DFT results

Within RPBE//rev-vdW-DF2, the reaction Ir(cod)(Cp)* + H* → Ir(cod)* + CpH* on Ir(211) precovered with 5.5 H per nm² (1.82 nm² cell, cod: 1,5-cyclooctadiene) (remark: an adsorbate's ring lies on the surface, and has nearly left its metal; the barrier may be far too high, as the path may not begin at the reactant's lowest pose; the path may rise further; the barrier may be too low, as DFT didn't follow the whole path; only an estimate, as no saddle converged) is found to have an activation barrier from the separately adsorbed reactants of 0.85 eV.
Within RPBE//rev-vdW-DF2, the reaction NH3* + I* → NH2* + HI* on Mo(111) (remark: the barrier may be too low, as DFT didn't follow the whole path; the saddle is mainly another motion than the bond's breaking) is found to have an activation barrier from the separately adsorbed reactants of 2.38 eV.